DFT results

Crystal; Theory; Remark; D(0 K) [eV]
gas-phase dissociation Te(NHMe)(NEtMe)⁻ → Te(NEtMe) + NHMe⁻; ωB97M-V//ωB97X-D3(BJ); not checked against measurements; 1.89
NiPr2 loss from the weakly bound gas-phase complex SeCl(NiPr2)⁻ to give SeCl⁻; ωB97M-V//ωB97X-D3(BJ); not checked against measurements; 1.72